Compound, Space group, System, Method, Remark, Result
cobalt(III) fluoride (CoF₃), "C2/m, no. 12", -, r2SCAN+U+rVV10, -, magnetization M 0.00 μB per atom
Lu₃Ni₈Al, "P6₃/mmc, no. 194", -, DFT-r2SCAN, -, E_f -0.47 eV atom⁻¹
Sc₅Rh₄Si₆, "Immm, no. 71", -, DFT-r2SCAN, -, interband part of Im ε(ω) at a photon energy of 0.5 eV 42; interband part of Im ε(ω) at a photon energy of 0.75 eV 35; interband part of Im ε(ω) at a photon energy of 1 eV 21; interband part of Im ε(ω) at a photon energy of 1.25 eV 20; interband part of Im ε(ω) at a photon energy of 1.5 eV 20; interband part of Im ε(ω) at a photon energy of 2 eV 14
Sc3Rh2Ag, P4/mmm, -, DFT-r2SCAN, -, elastic constant C11 189 GPa; elastic constant C12 88.4 GPa; elastic constant C13 91.8 GPa; elastic constant C33 157 GPa; elastic constant C44 49.3 GPa; elastic constant C66 40.2 GPa
YMgSn₃, "Pbcm, no. 57", -, DFT-r2SCAN, -, NN Sn–Sn separation 3.00 angstrom; dNN(Mg–Sn) 3.02 angstrom; dNN(Y–Sn) 3.13 angstrom
Au₇In₂SnBi₂, "C2/m, no. 12", -, DFT-r2SCAN, -, electric field gradient (EFG) Vzz at bismuth nuclei 14.8 ×10²¹ V/m²; asymmetry parameter η of the Bi EFG tensor 0.19; Bi NQCC (absolute value) 151 MHz; highest-frequency Bi NQR line 25.1 MHz
Pd₂CuZn₃, "P-3m1, no. 164", -, DFT-r2SCAN, -, dNN(Cu–Zn) 2.57 angstrom; dNN(Pd–Zn) 2.57 angstrom
Ba₂Ge₃, "Imm2, no. 44", -, DFT-r2SCAN, -, interband part of Im ε(ω) at a photon energy of 0.5 eV 4.3; interband part of Im ε(ω) at a photon energy of 0.75 eV 2.8; interband part of Im ε(ω) at a photon energy of 1 eV 4.3; interband part of Im ε(ω) at a photon energy of 1.25 eV 9.8; interband part of Im ε(ω) at a photon energy of 1.5 eV 14; interband part of Im ε(ω) at a photon energy of 2 eV 8.6
La₂AgSe, "Cmcm, no. 63", -, r2SCAN+rVV10, -, "CIE L* 68; CIELAB a* (+ red, − green) 4; CIELAB b* (+ yellow, − blue) 5; colour coordinate C* (CIELAB) 7"
PtSc₇Cl₁₂, "R-3, no. 148", -, r2SCAN shifted to the HSE06 gap, -, computed onset–gap separation (E_onset − E_gap) 0.09 eV; optical absorption edge at 10 μm⁻¹ (direct transitions only) 1.31 eV; η_max of an ideal 0.5 μm thick solar cell (direct transitions only) 25.3 %
SrGa₂Br₆, "R3, no. 146", -, r2SCAN+rVV10, -, electron effective mass 1.10 m_0
Ba₃P₂Se₈, "P-3m1, no. 164", -, r2SCAN+rVV10, -, elastic constant C11 58.6 GPa; elastic constant C12 28.4 GPa; elastic constant C13 13.7 GPa; elastic constant C33 91.2 GPa; elastic constant C44 14.6 GPa; elastic constant C14 0.2 GPa
MgCrPaO₆, "C2, no. 5", -, DFT-r2SCAN, -, electron effective mass 2.80 m_0
Sc₅NS₄, "I4/mmm, no. 139", -, DFT-r2SCAN, -, "CIE L* 75; CIELAB a* (+ red, − green) 4; CIELAB b* (+ yellow, − blue) 60; colour coordinate C* (CIELAB) 60"
CoNi2Pt9, P4/mmm, -, DFT-r2SCAN, -, volume 14.4 Å^3/atom
ordered NbW₀.₅Mo₀.₅, "F-43m, no. 216", -, DFT-r2SCAN, -, volume 16.7 Å^3/atom
Rb2AuGaH6, Cm, -, DFT-r2SCAN, -, Ga NQCC (absolute value) 5.73 MHz; highest-frequency Ga NQR line 3.09 MHz
Ni₂PdZn₃, "P4/mmm, no. 123", -, DFT-r2SCAN, "metallic, and in good metals electrons carry most of the heat", K/G 2.82; longitudinal speed of sound 5.12 km s⁻¹; speed of sound (transverse waves) 2.51 km s⁻¹; average sound velocity 2.82 km s⁻¹; Debye temperature (ΘD) 363 K; κ_min 1.1 W/(m·K)
Sr₂BiSbS₅, "Cmc2₁, no. 36", -, r2SCAN+rVV10, -, computed VBM–CBM gap 0.43 eV
CsPmCdSe₃, "Cmcm, no. 63", -, r2SCAN+rVV10, -, volume 32.1 Å^3/atom
Ca₃Ni₇Pd₂, "R-3m, no. 166", -, DFT-r2SCAN, -, saturation magnetization 0.18 T; spin polarization at EF -51 %
CaHfZn₂, "P4/mmm, no. 123", -, DFT-r2SCAN, -, interband part of Im ε(ω) at a photon energy of 0.5 eV 12; interband part of Im ε(ω) at a photon energy of 0.75 eV 29; interband part of Im ε(ω) at a photon energy of 1 eV 26; interband part of Im ε(ω) at a photon energy of 1.25 eV 22; interband part of Im ε(ω) at a photon energy of 1.5 eV 20; interband part of Im ε(ω) at a photon energy of 2 eV 19
Pt₃ZnAl₂, "P4/mmm, no. 123", -, DFT-r2SCAN, -, E_f -0.89 eV atom⁻¹
Fe2WO6, Pbcn, -, r2SCAN+U, -, average Fe Bader charge 1.98 e; average W Bader charge 3.24 e; average O Bader charge -1.20 e
K₄NaMn₃Br₁₂, "Im-3m, no. 229", -, r2SCAN+U+rVV10, -, E_f -1.50 eV atom⁻¹
ordered Sr₀.₂Ca₀.₈Sn₃, "P4/mmm, no. 123", 119Sn Mössbauer spectrum, DFT-r2SCAN, -, average Mössbauer isomer shift (IS) referenced to CaSnO₃ or SnO₂ 2.59 mm/s
K3ScTa2O8, P-3m1, -, DFT-r2SCAN, -, conduction-band effective mass parallel to the ab plane 1.0 m_0; electron effective mass along c 2.8 m_0
Ti₂OF₅, "P3₂21, no. 154", -, r2SCAN+U, -, O NQCC (absolute value) 0.978 MHz; highest-frequency O NQR line 0.266 MHz
Cr₂RhPt₉, "P4/mmm, no. 123", -, DFT-r2SCAN, -, density of states at the Fermi level 1.28 per eV per atom
PmErIn₂Te₄, "P2/m, no. 10", -, r2SCAN+rVV10, -, volume 33.5 Å^3/atom
Ti₃Au₄Al₂, "P-3m1, no. 164", -, DFT-r2SCAN, -, average interband contribution to Im(ε) in the 800–2500 nm range 33
Sc₃Ni₇Si₄, "C2/m, no. 12", -, DFT-r2SCAN, -, computed VBM–CBM gap 0.00 eV